crystal, symmetry, theory, remark, CBM effective mass [m_e]
C1 K1 N6 O2, P1̄, HISS, -, 2.65
Al6 As1 Sb5, C2, TPSS, doubtful, 0.26